Calculated properties

rev-vdW-DF2//r²SCAN+rVV10 predicts that the etch step (*O)Si(OH)3 + H2O(g) + NH3(g) → *OH + NH3(g) + Si(OH)4(g) (H2O breaking the last Si-O back bond, with NH3 as the proton's relay; once the site has reacted with 2 H2O) on a-SiO2 surface with OH coverage of 4.1 nm⁻² (at the Si that starts bonded to O at 1.60, O at 1.61, O at 1.63 and O at 1.64 Å, whose 1.63 Å bond breaks, 1.45 nm² cell) (remark: not checked against measurements; one patch of a glass that a learned potential made; one site of one small amorphous model; the reference surface relaxed to a lower form; the surface is metastable, as it has a lower form) has a co-adsorption energy of the two reactant molecules (negative if bound) of -1.49 eV, an energy of the separated products relative to the separated reactants of 0.78 eV, an overall reaction energy at the best site identified (reactants and products both separated) of 0.65 eV, an energy of the adsorbed products relative to the separated reactants of -1.17 eV and an energy cost of releasing both volatile products from the surface into the gas phase of 1.95 eV.